* TbO(OH) [P21/m]: r2SCAN meta-GGA specific isochoric heat capacity c_v at T = 298 K 0.372 J/(g K)
* RbGdS2 [R-3m, #166]: r2SCAN+rVV10 and HSE06 electronic part of the relative permittivity (ε_el) 4.39, lattice contribution to the static dielectric constant 6.71, refractive index n 2.09, n_max − n_min 0.208, below-gap reflectance 0.125, electronic contribution to the polarizability 14.0 Å³ per formula unit